I4/mmm Ba3In2O6 (001) on a Pbam PbZrO3 (001) substrate by r2SCAN+rVV10 with HSE06 band edges -> valence band offset ΔE_v (positive if lower in the substrate) -0.185 eV, conduction band offset ΔE_c (positive if lower in the substrate) -1.60 eV
GaNO2Zn2 (space group P63mc), (11-20)-oriented surface by r2SCAN+rVV10 -> E_surf 1.66 J/m2